First-principles data

r2SCAN+rVV10 predicts that a Ga atom (in C2H6Ga; bonded to 2 C, and to 4 Ta of the surface) of the adsorbed product of the step GaMe3 → GaMe2* + Me* on pristine Ta(110) (at a coverage of 0.81/nm²) (remark: the product may have lower forms) has a shortest bond length Ga-C of 1.96 Å, a longest bond length Ga-C of 2.11 Å, a shortest bond length Ga-Ta (to the surface) of 2.65 Å, a longest bond length Ga-Ta (to the surface) of 3.25 Å and a height above the adsorbate-free surface's top heavy atom of 2.2 Å.